Simulation summary

RPBE predicts that Ti4SiN3(10-10) (P63/mmc, hexagonal) has an adsorption energy of H by RPBE of -0.08 eV. DFT (r2SCAN) gives the (11-24) surface of ZrBeB (P63/mmc) a surface energy of 2.79 J/m2. DFT (r2SCAN) gives VNi2Ir (P4/mmm, tetragonal) an energy of formation of -0.33 eV/atom. r²SCAN+rVV10 gives Rb6Na4Tl13 (Im-3) an energy of the cheapest swap of two unlike atoms of 0.39 eV. DFT (r2SCAN) predicts that Co2GaSn(110) (Fm-3m, cubic) has a work function of 4.51 eV. DFT (r2SCAN) predicts that MnCo7 (Fm-3m, cubic) has a largest atomic moment of 3.31 μB, a magnetisation of 2.07 T, a size of the spin polarisation at Fermi level of 57 % and a lead of parallel spins over the best other order of 123 meV per magnetic atom. DFT (r2SCAN) gives Hf3Ni2Si3 (Cmcm, orthorhombic) a bulk modulus of 180 GPa. r²SCAN+rVV10 gives YbAuSn (P-6m2, hexagonal) a bulk modulus of 78 GPa. r²SCAN+rVV10 predicts that YAl7Si16O40(O2)4 (P1, triclinic) has a density of 2.80 g/cm³, an energy above competing phases of 112 meV/atom and a cohesive energy of 6.29 eV/atom. r²SCAN+rVV10 predicts that Y2CSe (R-3m) has a shear modulus of 75 GPa and a Young's modulus of 182 GPa. r²SCAN+rVV10 gives NaGe2N3 (Cmc21, orthorhombic) an energy of formation of -0.39 eV/atom. DFT (r2SCAN) predicts that Zr2PtAl3 (R-3m, rhombohedral) has a density of 7.36 g/cm³, an energy above competing phases of -16 meV/atom, a cohesive energy of 5.53 eV/atom and a states at Fermi level of 0.29 per eV per atom. DFT (r2SCAN) predicts that a neutral N vacancy defect in La2WN3 (C2/m, monoclinic) (N-rich growth conditions) has a defect formation energy of 2.74 eV. DFT (r2SCAN) gives Hf2Ta3Ge4 (P21/c) a density of 12.82 g/cm³, an energy above competing phases of -39 meV/atom, a cohesive energy of 6.38 eV/atom and a states at Fermi level of 0.32 per eV per atom. hybrid DFT (HSE06) predicts that BaTiV2O8 (P-3m1, trigonal) has a calculated band gap of 3.76 eV. hybrid DFT (HSE06) gives ZnSc2O4 (Fd-3m, cubic) a volume of 11.9 Å³/atom. DFT (r2SCAN) gives Ba3Sc4O9 (R-3, rhombohedral) a density of 5.30 g/cm³, an energy above competing phases of -15 meV/atom and a cohesive energy of 6.51 eV/atom. DFT (r2SCAN) predicts that TlO(OH) (Pmn21, orthorhombic) has a bulk modulus of 104 GPa. Measurements on Cu3AsSe4 (I-42m) find a shear modulus of 25.2 GPa (298 K, ultrasound) and a Young's modulus of 70 GPa (298 K). DFT (r2SCAN) predicts that Cu3AsSe4 (P-43m, cubic) has a shear modulus of 22 GPa and a Young's modulus of 59 GPa. DFT (r2SCAN) gives CsNa3Li12Si4O16 (I4/m, tetragonal) a bulk modulus of 77 GPa. a fit to the RPA's screening (on r²SCAN's bands) gives CsYSe4 (P4/nbm, tetragonal) an inverse range of the screening of 1.20 Å⁻¹. DFT (r2SCAN) gives Zr2S3 (C2/m, monoclinic) a shear modulus of 50 GPa and a Young's modulus of 125 GPa. DFT (r2SCAN) predicts that SrNi3Sb2 (C2/m, monoclinic) has a calculated band gap of 0.00 eV. DFT-LDA gives Hf5N2 (C2/c) a shear modulus of 93 GPa and a Young's modulus of 239 GPa.